Simulation summary

GaInZn₂O₅ (#194) | DFT-r2SCAN | ρ: 6.22 g cm⁻³ | energy above the convex hull of competing phases: 19 meV atom⁻¹ | atomisation energy per atom: 4.31 eV/atom
Ni₂Co₁₅La₂ (#166) | DFT-r2SCAN | magnetic moment per atom: 1.37 Bohr magnetons per atom
Cu2FeRuS4 (I-42m) | DFT-r2SCAN | ρ: 4.81 g cm⁻³ | energy above the convex hull of competing phases: 179 meV atom⁻¹ | atomisation energy per atom: 4.18 eV/atom | DOS(E_F): 0.40 per eV per atom
lithium iron(III) oxide (#12) | r2SCAN+U | largest atomic magnetic moment: 3.98 μ_B | J_s: 0.00 T | ferromagnetic stabilization energy relative to the lowest competing magnetic order: -60 meV per magnetic atom; vs lab value: LiFeO2 (tetragonal, I41/amd): ordered moment 4.5 μB (for Fe, 77 K)